formula; symmetry; theory; rigidity modulus [GPa]; Young's modulus of elasticity [GPa]
PrPtSn; No. 189; r²SCAN; 51; 133
Mg3Si4O10(O2); No. 9; r2SCAN+rVV10; 31; 82
ZrGeSi; No. 63; r²SCAN; 90; 218
TiTaTc2; No. 225; r²SCAN; 106; 277